First-principles data

Task: estimate the r²SCAN+D3(BJ) result for the Oᵢ⁰ defect in hafnium zirconium tantalum sulfide Hf₂Zr₂TaS₁₀ [P3̄m1] (45-atom cell).
Answer: maximum displacement of a host atom from its unrelaxed position 0.891 Å

Task: estimate the r²SCAN result for the (110) surface plane of copper germanide Cu₈Ge [I4/mmm] (10.7 Å film).
Answer: surface formation energy 1.78 J/m2